The (10-12) surface of CaSnTeO6 in P-31c (ending in 2 O over O, from the bulk band edges) was studied in r²SCAN, where its electron affinity equals 4.46 eV.
The (001) surface of SrAl2O4 in P21 (ending in O over Al, from the bulk band edges) was studied in HSE, where its electron affinity equals 2.59 eV.
the LaMnSbO (101) surface in #129 (La-terminated, with MnO beneath, from the bulk band edges) was studied in r²SCAN, where its electron affinity equals 2.20 eV.
the Rb₂Gd₄Cu₄S₉ (001) surface in #12 (S-terminated, with Gd beneath, from the bulk band edges) was studied in HSE, where its electron affinity equals 2.96 eV.
Within HSE, the (001) surface of AgCd2InSe4 in I-42m (ending in half a plane of Cd over 2 Se, from the bulk band edges) is found to have an electron affinity of 4.58 eV.
the CaAl2Si2-type BaMg₂As₂ (101̄0) surface (terminated by a half layer of Ba, with MgAs beneath, from the bulk band edges) was studied in r2SCAN+rVV10, where its electron affinity equals 1.62 eV.
the YWN₃ (100) surface in #11 (N-terminated, with Y beneath, from the bulk band edges) was studied in HSE, where its electron affinity equals 3.11 eV.
the Ba₃SiO (121) surface in #74 (terminated by 2 Ba, with Ba beneath, from the bulk band edges) was studied in r2SCAN+rVV10 (remark: The ionisation energy lies outside the usual range, so it may be wrong), where its electron affinity equals 1.42 eV.